{"formula": "InGaZnO4 in a low-density amorphous state at 5.24 g/cm³", "case": "O atom (bonded to 2 In and 1 Zn; 3.98 Å from the defect) at interstitial H (charge +1; as a hydroxyl; nearest metals Zn at 2.4 Å, Zn at 2.4 Å, Zn at 2.7 Å, In at 2.8 Å and Ga at 2.9 Å)", "xc": "LAK on r2SCAN geometries", "remark": "such values missed their lab check; a learned potential made the glass; includes a lasting rearrangement of the glass", "C_Q (e²qQ/h) of ¹⁷O [MHz]": 4.67}
{"formula": "Si2 Ti1", "sg": "Cmcm", "case": "Br bound to the Ti vacancy, Br in 8-fold Si coordination", "xc": "RPBE on rescaled r2SCAN geometries", "remark": "not checked against measurements; the lowest interstitial has a host atom off its site, which may take a high barrier to reach", "vacancy trapping energy of interstitial bromine neglecting zero-point energy (positive when trapping is favorable) [eV]": 3.01, "vacancy trap binding energy for the bromine interstitial (attraction positive, r2SCAN ZPVE included) [eV]": 3.00}
{"formula": "Ca-substituted wurtzite ZnS (41.7% cation-site substitution)", "case": "zero external stress, random alloy modelled by one Zn28Ca20S48 SQS", "xc": "HSE06", "remark": "not checked against measurements", "kt² [%]": 22.1}
{"formula": "bare Cu(100) substrate", "case": "ordered monolayer of the carboxylic acid C13H10O2 (R-COOH → RCOO* + ½ H2, R = biphenyl-4-yl), 2-molecule cell, 4.51 molecules/nm²", "xc": "rev-vdW-DF2", "average number of molecule–surface bonds [per molecule]": 3, "mean O_ads–Cu_surf bond length [angstrom]": 2.08}